Simulation summary

the gas-phase dissociative ionization e⁻ + HfMe2 → HfMe⁺ + CH3 + 2 e⁻ by PBE0-D3(BJ)//ωB97X-D3(BJ) (remark: not checked against measurements; the spin-orbit correction may lower a closed shell slightly too much) => thermochemical threshold energy at 0 K 9.41 eV